PBE predicts that orthorhombic WMoN2 (Pmm2) (under uniaxial strain of -1.5% in the [001] direction) has a calculated band gap of 0.00 eV.
SevenNet-l3i5 (machine-learned potential) gives LaYAl2O6 (Fm-3m) a longitudinal speed of sound in a polycrystal of 7.824 km/s, a transverse speed of sound in a polycrystal of 4.516 km/s and an elastic Debye temperature of 677.4 K.
PBEsol gives trigonal Fe2Rh3In (P-3m1) (-1% equibiaxial strain in (11-20)) a net moment of 1.40 μB/atom.
PBE predicts that cubic LiPtInPb (F-43m) has a density of states within about 0.2 eV of the Fermi level of 0.326 states/eV per atom and a mean Fermi velocity of 8.584 10⁵ m/s.
WC gives Mg2ZnO3 (P-3m1) (-1.5% uniaxial strain along [0001]) a calculated smallest direct gap of 3.263 eV.
PBEsol gives monoclinic ScGaAl2O6 (Cm) (remark: doubtful) a hole mass (harmonic mean over directions) of 2.494 m_e.
PBEsol predicts that monoclinic RuNiGe2 (P21/m) (-2.4% equibiaxial strain in (001)) has a lattice constant a of 5.524 Å, a lattice constant b of 3.029 Å, a lattice constant c of 6.487 Å, a density of 9.335 g/cm³, a mean distance to the nearest neighbour of 2.380 Å and a shortest distance from Ni to its first shell of neighbours of 2.359 Å.
r2SCAN gives monoclinic TaNb3Si3Ge (Pm) (under uniaxial strain of -1.2% in the [001] direction) a lattice constant a of 5.060 Å, a lattice constant b of 3.405 Å, a lattice constant c of 7.551 Å, a density of 7.869 g/cm³, a mean distance to the nearest neighbour of 2.584 Å and a shortest distance from Ta to its first shell of neighbours of 2.592 Å.
PBEsol predicts that OsSbSe (P21/c) (+2.4% biaxial strain in the (001) plane, other dimensions held) (remark: doubtful) has a hole mass (harmonic mean over directions) of 0.846 m_e.
When InN (P63mc) is measured, the formation enthalpy is -4.8 kcal/mol (298 K). PET-OMAD-S (machine-learned potential) predicts that hexagonal InN has an energy of formation of -0.02 eV/atom.
PBEsol predicts that monoclinic K2CoI4 (P21/m) (+1.6% equibiaxial strain in (001)) has a lattice constant a of 7.656 Å, a lattice constant b of 8.038 Å, a lattice constant c of 9.521 Å, a density of 3.855 g/cm³, a mean distance to the nearest neighbour of 2.820 Å and a shortest distance from Co to its first shell of neighbours of 2.535 Å.
PBEsol gives rhombohedral MgFeO3 (R-3) (+2% uniaxial deformation along [0001], cell otherwise fixed) a net moment of 0.40 μB/atom.
PET-OMat-S (machine-learned potential) predicts that hexagonal Pt6GeSi2 (P-6) (under uniaxial strain of +2% in the [0001] direction) has an energy relative to the unstrained cell of 2.203 meV/atom and a uniaxial stress, positive in tension of 2.250 GPa.
PBEsol predicts that cubic NaSn3 (Pm-3m) (under uniaxial strain of +1.2% in the [001] direction) has a density of states within about 0.2 eV of the Fermi level of 0.433 states/eV per atom, an energy relative to the unstrained cell of 0.600 meV/atom and a uniaxial stress, positive in tension of 0.446 GPa.
PBEsol gives trigonal Ga2NAs (P3m1) (lattice fixed to that of Ga2NP) a density of states within about 0.2 eV of the Fermi level of 0.098 states/eV per atom.
r²SCAN+rVV10 predicts that tetragonal Pb2ZrTiO6 (P4/mmm) (pressure: 5 GPa) has a hole mass (harmonic mean over directions) of 0.447 m_e.